DFT results

Crystal, Symmetry, System, Method, Result
RbLi2Ga2(BO3)3, P2/c, at 300 K, r2SCAN, phonon frequency below which 50% of the heat is carried 62 cm-1; phonon frequency below which 90% of the heat is carried 208 cm-1
Sc2(CN2)3, R-3c, at 300 K, r2SCAN, phonon frequency below which 50% of the heat is carried 73 cm-1; phonon frequency below which 90% of the heat is carried 218 cm-1
CaFeO12P3Ti, R3c, at a temperature of 300 K, r2SCAN+U, phonon frequency below which 50% of the heat is carried 69 cm-1; phonon frequency below which 90% of the heat is carried 239 cm-1
O8Rb3Ta, I-42m, at a temperature of 300 K, r2SCAN, phonon frequency below which 90% of the heat is carried 122 cm-1
CoMgO12P4, C2/c, at a temperature of 600 K, r2SCAN+U, phonon frequency below which 50% of the heat is carried 65 cm-1
B6O12SZn4, I-43m, at a temperature of 600 K, r2SCAN, phonon frequency below which 50% of the heat is carried 67 cm-1; phonon frequency below which 90% of the heat is carried 382 cm-1
BBrN2Sr2, R-3m, at a temperature of 300 K, r2SCAN, phonon frequency below which 50% of the heat is carried 70 cm-1; phonon frequency below which 90% of the heat is carried 126 cm-1
N12OP6Zn4, I-43m, at a temperature of 300 K, r2SCAN, phonon frequency below which 50% of the heat is carried 69 cm-1; phonon frequency below which 90% of the heat is carried 119 cm-1
Mo4O15Y2, P2_1/c, at a temperature of 300 K, r2SCAN, phonon frequency below which 90% of the heat is carried 162 cm-1
Cl2O2U, Pnma, at a temperature of 300 K, r2SCAN, phonon frequency below which 50% of the heat is carried 40 cm-1; phonon frequency below which 90% of the heat is carried 221 cm-1
BaMo2O16P4, P2_1/c, at a temperature of 300 K, r2SCAN+U, phonon frequency below which 50% of the heat is carried 71 cm-1; phonon frequency below which 90% of the heat is carried 274 cm-1
BIBO (B3BiO6), -, at a temperature of 300 K, r2SCAN, phonon frequency below which 50% of the heat is carried 56 cm-1; phonon frequency below which 90% of the heat is carried 517 cm-1
K2CaSi2O5(CO3), P6322, at 300 K, r2SCAN, phonon frequency below which 50% of the heat is carried 116 cm-1
BBrO3Pb2, P321, at a temperature of 300 K, r2SCAN, phonon frequency below which 90% of the heat is carried 182 cm-1
Ba2LaO6Ru, R-3, at a temperature of 300 K, r2SCAN, phonon frequency below which 50% of the heat is carried 114 cm-1; phonon frequency below which 90% of the heat is carried 341 cm-1
CaVP4O12, C2/c, at 300 K, r2SCAN+U, phonon frequency below which 50% of the heat is carried 51 cm-1; phonon frequency below which 90% of the heat is carried 221 cm-1
Al5La3S12, Ia-3d, at a temperature of 300 K, r2SCAN, phonon frequency below which 50% of the heat is carried 37 cm-1; phonon frequency below which 90% of the heat is carried 86 cm-1
defect wurtzite C2HN3, -, at a temperature of 300 K, r2SCAN, phonon frequency below which 90% of the heat is carried 410 cm-1
A-site-ordered perovskite Cu3DyFe4O12, -, at a temperature of 300 K, r2SCAN+U, phonon frequency below which 50% of the heat is carried 102 cm-1; phonon frequency below which 90% of the heat is carried 360 cm-1
Mg3Si9B36C, R3m, at 600 K, r2SCAN, phonon frequency below which 50% of the heat is carried 310 cm-1; phonon frequency below which 90% of the heat is carried 560 cm-1
skutterudite As3Ir, -, at a temperature of 300 K, r2SCAN, phonon frequency below which 50% of the heat is carried 55 cm-1; phonon frequency below which 90% of the heat is carried 121 cm-1
K6O7Si2, P2_1/c, at a temperature of 300 K, r2SCAN, phonon frequency below which 90% of the heat is carried 183 cm-1
CrO9P3, P2_1/c, at a temperature of 600 K, r2SCAN+U, phonon frequency below which 50% of the heat is carried 61 cm-1; phonon frequency below which 90% of the heat is carried 323 cm-1
Gd3Sc5O12, Ia-3d, at 300 K, r2SCAN, phonon frequency below which 50% of the heat is carried 45 cm-1; phonon frequency below which 90% of the heat is carried 166 cm-1